Calculated properties

| Compound | Case | Theory | Remark | Total spin-up minus spin-down population of the B atoms [electrons] | Total spin-up minus spin-down population of the Mg atoms [electrons] | Total spin-up minus spin-down population of the N atoms [electrons] |
|---|---|---|---|---|---|---|
| cubic BN | complex of a B vacancy and a Mg-on-B substitution (VB–MgB), charge state -1, total spin 1/2, approximate point group C1 | r2SCAN on HSE06 geometries | the ground state is unsure | -0.02 | 0.00 | 1.02 |